{"compound": "Ir10CoNi", "space_group": "I4/mmm", "method": "HSE06 hybrid DFT", "net magnetic moment [μB/atom]": 0.36}
{"compound": "CoNi7", "space_group": "Fm-3m", "system": "at the lattice parameters of CoIr7", "method": "WC", "net magnetic moment [μB/atom]": 0.87}
{"compound": "ScCo", "space_group": "Pm-3m", "method": "r2SCAN-L", "net magnetic moment [μB/atom]": 0.11}
{"compound": "Y4MnFeZn2C2", "space_group": "I4/mmm", "method": "DFT-LDA", "net magnetic moment [μB/atom]": 0.00}